First-principles data

[HSE06] monoclinic Na2Mn(NH2)4(100) surface [No. 14], terminated by 2 H over a half-occupied layer of H, a half-occupied layer of N, N, a half-occupied layer of H and NaMn, from the bulk band edges: ionization energy = 4.69 eV